Simulation summary

| Formula | Symmetry | Method | Result |
|---|---|---|---|
| Sr₂TiWO₆ | P1̄ | r²SCAN+U | density of states effective mass for electrons 0.88 m0; electron effective density of states (Nc) at 300 K 2.1e+19 per cm³; CB1–CB2 separation within the CBM spin channel 0.37 eV; hole mass 3.0 m0; hole DOS effective mass 5.7 m0; Nv at 300 K 3.4e+20 per cm³ |
| Lu₂Co(SO₄)₂(TeO₃)₂ | P1̄ | r²SCAN+U | density of states effective mass for electrons 8.0 m0; electron effective density of states (Nc) at 300 K 5.7e+20 per cm³; CB1–CB2 separation within the CBM spin channel 0.27 eV; E_CBM(opposite spin) − E_CBM 0.33 eV; hole mass 10 m0; hole DOS effective mass 6.2 m0 |
| ordered K₀.₅Li₀.₅BeCl₃ | R3̄ | r²SCAN+rVV10 | density of states effective mass for electrons 0.47 m0; electron effective density of states (Nc) at 300 K 8e+18 per cm³; CB1–CB2 separation 0.11 eV; hole mass 9.1 m0; hole DOS effective mass 23 m0; Nv at 300 K 2.7e+21 per cm³ |
| Cm5Nb2O12 | C2/m | r2SCAN | density of states effective mass for electrons 4.5 m0; electron effective density of states (Nc) at 300 K 2.4e+20 per cm³; CB1–CB2 separation within the CBM spin channel 0.46 eV; hole mass 4.2 m0; hole DOS effective mass 6.1 m0; Nv at 300 K 3.8e+20 per cm³ |
| K₂LiFeCl₆ | Fm3̄m | r²SCAN+U | density of states effective mass for electrons 7.8 m0; electron effective density of states (Nc) at 300 K 5.4e+20 per cm³; CB1–CB2 separation within the CBM spin channel 0.00 eV; hole mass 1.7 m0; hole DOS effective mass 3.4 m0; Nv at 300 K 1.6e+20 per cm³ |
| Ba3Ca3Mo2N8 | P212121 | r2SCAN | density of states effective mass for electrons 2.6 m0; electron effective density of states (Nc) at 300 K 1.1e+20 per cm³; CB1–CB2 separation 0.00 eV; hole mass 7.4 m0; hole DOS effective mass 8.8 m0; Nv at 300 K 6.6e+20 per cm³ |
| Cu₅Mn₂O₂(PO₄)₄ | C2 | r²SCAN+U | density of states effective mass for electrons 8.2 m0; electron effective density of states (Nc) at 300 K 5.8e+20 per cm³; CB1–CB2 separation within the CBM spin channel 0.72 eV; hole mass 2.0 m0; hole DOS effective mass 6.8 m0; Nv at 300 K 4.5e+20 per cm³ |
| Pt2In2O7 | Fd-3m | r2SCAN | density of states effective mass for electrons 1.1 m0; electron effective density of states (Nc) at 300 K 2.8e+19 per cm³; CB1–CB2 separation 0.00 eV; hole mass 2.9 m0; hole DOS effective mass 5.4 m0; Nv at 300 K 3.2e+20 per cm³ |
| BaCuSi₂As₃ | Pnma | r2SCAN | density of states effective mass for electrons 0.32 m0; electron effective density of states (Nc) at 300 K 4.5e+18 per cm³; CB1–CB2 separation 0.31 eV; hole mass 0.83 m0; hole DOS effective mass 2.7 m0; Nv at 300 K 1.1e+20 per cm³ |
| BaLu₂Se₄ | Pnma | r²SCAN+rVV10 | density of states effective mass for electrons 0.51 m0; electron effective density of states (Nc) at 300 K 9e+18 per cm³; CB1–CB2 separation 0.30 eV; hole mass 0.66 m0; hole DOS effective mass 0.99 m0; Nv at 300 K 2.5e+19 per cm³ |
| Na₅CuO₂(CO₃) | Pmm2 | r2SCAN | density of states effective mass for electrons 0.76 m0; electron effective density of states (Nc) at 300 K 1.7e+19 per cm³; CB1–CB2 separation 1.62 eV; hole mass 18 m0; hole DOS effective mass 18 m0; Nv at 300 K 1.9e+21 per cm³ |
| orthorhombic YInO₃ | - | r2SCAN | density of states effective mass for electrons 0.39 m0; electron effective density of states (Nc) at 300 K 6.2e+18 per cm³; CB1–CB2 separation 2.07 eV; hole mass 1.4 m0; hole DOS effective mass 1.5 m0; Nv at 300 K 4.5e+19 per cm³ |
| C₄H₂CdN₂O₂ | C2/c | r²SCAN+rVV10 | density of states effective mass for electrons 11 m0; electron effective density of states (Nc) at 300 K 9.6e+20 per cm³; CB1–CB2 separation 0.00 eV; hole mass 3.3 m0; hole DOS effective mass 7.7 m0; Nv at 300 K 5.4e+20 per cm³ |
| CaAl3AmO7 | P21 | r2SCAN | density of states effective mass for electrons 12 m0; electron effective density of states (Nc) at 300 K 1.1e+21 per cm³; CB1–CB2 separation within the CBM spin channel 0.00 eV; E_CBM(opposite spin) − E_CBM 2.23 eV; hole mass 44 m0; hole DOS effective mass 15 m0 |
| Fr₃Hg₂Cl₇ | I4/mmm | r²SCAN+rVV10 | density of states effective mass for electrons 0.51 m0; electron effective density of states (Nc) at 300 K 9e+18 per cm³; CB1–CB2 separation 1.44 eV; hole mass 0.75 m0; hole DOS effective mass 2.1 m0; Nv at 300 K 7.5e+19 per cm³ |
| Cs₃PbHg₂Cl₉ | P3̄m1 | r²SCAN+rVV10 | density of states effective mass for electrons 0.25 m0; electron effective density of states (Nc) at 300 K 3.1e+18 per cm³; CB1–CB2 separation 3.04 eV; hole mass 0.49 m0; hole DOS effective mass 0.78 m0; Nv at 300 K 1.7e+19 per cm³ |
| Sr₃Ti₂O₅F₄ | I4/mmm | r2SCAN | density of states effective mass for electrons 1.4 m0; electron effective density of states (Nc) at 300 K 4.1e+19 per cm³; CB1–CB2 separation 0.04 eV; hole mass 1.5 m0; hole DOS effective mass 2.6 m0; Nv at 300 K 1.1e+20 per cm³ |
| Tl₂CdF₈ | C2/m | r2SCAN | density of states effective mass for electrons 0.45 m0; electron effective density of states (Nc) at 300 K 7.5e+18 per cm³; CB1–CB2 separation 2.88 eV; hole mass 3.6 m0; hole DOS effective mass 7.3 m0; Nv at 300 K 5e+20 per cm³ |
| Sr2CuO2Se | P4/mmm | r2SCAN | density of states effective mass for electrons 2.0 m0; electron effective density of states (Nc) at 300 K 6.9e+19 per cm³; CB1–CB2 separation within the CBM spin channel 3.51 eV; hole mass 0.94 m0; hole DOS effective mass 7.9 m0; Nv at 300 K 5.6e+20 per cm³ |
| NiFe₂Cl₈ | C2/m | r²SCAN+U+rVV10 | density of states effective mass for electrons 13 m0; electron effective density of states (Nc) at 300 K 1.2e+21 per cm³; CB1–CB2 separation within the CBM spin channel 0.02 eV; hole mass 10 m0; hole DOS effective mass 8.8 m0; Nv at 300 K 6.6e+20 per cm³ |
| TmMgInBr6 | P-31c | r²SCAN+rVV10 | density of states effective mass for electrons 1.2 m0; electron effective density of states (Nc) at 300 K 3.2e+19 per cm³; CB1–CB2 separation 0.08 eV; hole mass 0.78 m0; hole DOS effective mass 0.78 m0; Nv at 300 K 1.7e+19 per cm³ |
| Sr₄P₂Te | Fd3̄m | r²SCAN+rVV10 | density of states effective mass for electrons 0.47 m0; electron effective density of states (Nc) at 300 K 8e+18 per cm³; CB1–CB2 separation 0.76 eV; hole mass 3.6 m0; hole DOS effective mass 9.5 m0; Nv at 300 K 7.3e+20 per cm³ |
| KCdAuS₂ | P2/c | r²SCAN+rVV10 | density of states effective mass for electrons 0.70 m0; electron effective density of states (Nc) at 300 K 1.5e+19 per cm³; CB1–CB2 separation 0.22 eV; hole mass 1.0 m0; hole DOS effective mass 1.0 m0; Nv at 300 K 2.6e+19 per cm³ |
| C₁₈H₂₆ | P1̄ | r²SCAN+rVV10 | density of states effective mass for electrons 2.7 m0; electron effective density of states (Nc) at 300 K 1.1e+20 per cm³; CB1–CB2 separation 0.70 eV; hole mass 2.6 m0; hole DOS effective mass 3.1 m0; Nv at 300 K 1.4e+20 per cm³ |